Calculated properties

formula, space group, case, functional, remark, result
bare C54-TiSi2(001), -, "I atom (bonded to Ti, and to Ti of the surface; one of 4 alike) of intact adsorbed TiI4, coverage 0.64 per nm²", r2SCAN on r2SCAN+rVV10 geometries, "the thin slab distorts; the surface is metastable, as it has a lower form; partly dissociated, with a bond stretched by over 18%", "ground-state Bader charge of I -0.56 e; final-state Bader charge of I, including the core-hole charge -0.03 e; Bader electrons gained by the adsorbate upon core-hole creation (overestimates the charge transfer) 0.60; range of initial-state I 3d5/2 core-level shifts among like atoms (max − min) 0.19 eV"
"thermal ALD of NiSi on Ni/Si-terminated NiSi(111) from Ni(iPr-amd)2, then SiH2I2", -, "doses: 10 Pa for 2 s then 100 Pa for 10 s, with 5 s purges, iPr-amd: N,N'-diisopropylacetamidinate", a mean-field microkinetic model on r2SCAN+rVV10//rev-vdW-DF2 (worse than guessing on published processes), "this model missed its lab check; growth from the precursor alone may be false; the precursor already loosens a ligand as it lands; the model has no sink for the precursor's carbon, so any that stays limits growth; some by-products' volatility is assumed; no growth of NiSi, with solid C favoured; that may be false, as this functional puts deposition too far uphill", net Si growth per cycle at 200 °C 0.017 atoms/nm²
bare (100) face of TiN, -, "surface Ti atom (bonded to 5 N, and to Cl of the adsorbate; 0.1 Å above the adsorbate-free surface's top heavy atom) beside the adsorbed product of the step ZrCl4 → ZrCl3* + Cl*, adsorption density 0.86 nm⁻²", r2SCAN on r2SCAN+rVV10 geometries, the product may have lower forms, "ground-state Bader charge of Ti 1.94 e; final-state Bader charge of Ti, including the core-hole charge 1.56 e"
bare Al(111) slab, -, "surface Al atom (bonded to H and 9 Al; 0.2 Å above the adsorbate-free surface's top heavy atom) beside the adsorbed product of the step NH3 → NH2* + H* (NH3 dissociates at a bond to H), adsorption density 0.91 nm⁻²", RPBE ΔSCF on r2SCAN+rVV10 geometries, "its lab check passed, but had no case like this; the product may have lower forms", "Al 2p3/2 core-level binding energy (CLBE, Fermi-level reference, aligned to one measured peak) 72.48 eV; Al 2p3/2 chemical shift referenced to the substrate's own Al 2p3/2 line -0.16 eV"
Ga vacancy near the Al2O3/In0.5Ga0.5As(110) interface, -, "In0.5Ga0.5As side of interface 2, 9.1 Å in, lower In0.5Ga0.5As (110) face against Al2O3, 4 As first neighbours", HSE06, one site in one model; one charge is only metastable; the defect moves or rebonds away from this site; this method missed its lab check; includes rebonding, configuration coordinate displacement ΔQ for the +3/+1 transition 33.0 amu^½ Å
intermediate of the gas-phase ligand exchange Mo((CH3)3CN)2Cl2 + AlH3 → MoH((CH3)3CN)2Cl + AlH2Cl, -, "singlet, with both the reactant and the product bonds", r2SCAN-D4//ωB97X-D3(BJ), not checked against measurements, enthalpy at 298 K with respect to the infinitely separated reactants -124.8 kJ/mol
"elementary step HCl* → Cl* + H* on the Si-terminated PtSi(011) surface in the b < a < c axis setting, bearing 7.6 pre-adsorbed Pt per nm²", -, cell cross-section 1.58 nm^2, RPBE//rev-vdW-DF2, "an adsorbed state may be short-lived; the layer has a lower arrangement that the search missed; the saddle has no imaginary mode on a rigid slab; the reactant is unbound in this method, so this means little", activation energy (Ea) relative to the adsorbed reactant state 0.06 eV
complex of Mo(C2H5)2Cl2 with Zn(C2H5)Cl formed when Mo(C2H5)Cl3 and Zn(C2H5)2 exchange ligands in the gas phase, -, on the triplet surface, PBE0-D3(BJ)//ωB97X-D3(BJ), not checked against measurements, enthalpy at 298 K with respect to the infinitely separated reactants -118.8 kJ/mol
hexagonal La2O3, P-3m1, "Cu on La's site, in the growth that favours it most, with chemical potentials relative to the elements of -0.62 eV for Cu and -7.53 eV for La", r2SCAN with HSE06 band edges, a lower state may be missing; not checked against measurements, charge-state -3 formation energy (EF at the VB maximum) 11.09 eV
wurtzite GaN, -, "Si–Cd complex (Si_Ga–Cd_Ga), charge +1, spin 1/2, about C1 symmetry, nucleus: Si with 4 N at 1.74 to 1.80 Å, part of the defect, 3.92 Å from the atom with the most spin", HSE06, the isotropic part lacks core polarization, isotropic HFCC of ²⁹Si 1.44 MHz; axial component b of the ²⁹Si hyperfine tensor (A∥ = a + 2b) -0.18 MHz
Sb_4 cluster on uncovered β-Si3N4(0001), -, minimum-energy surface-parallel geometry, r2SCAN+rVV10, "the surface is metastable, as it has a lower form; the flat form isn't level", smallest Sb-Sb separation within the cluster 2.75 Å; minimum distance to surface N atoms 2.10 Å; Σq_Bader over the cluster atoms 1.53 e; total Hirshfeld spin moment of the cluster 0.0 μ_B; adhesion energy relative to the free cluster frozen in its supported geometry (positive = bound) 8.51 eV
gaseous GaCpMe, -, name: (cyclopentadienyl)(methyl)gallium, binary-encounter-Bethe (BEB) theory on G0W0 levels//ωB97X-D3(BJ), not checked against measurements, electron-impact TICS at 50 eV 18.6 Å²; electron-impact TICS at 70 eV 19.3 Å²; electron-impact TICS at 100 eV 18.6 Å²; electron-impact TICS at 200 eV 14.7 Å²; electron-impact TICS at 500 eV 8.76 Å²; electron-impact TICS at 1000 eV 5.39 Å²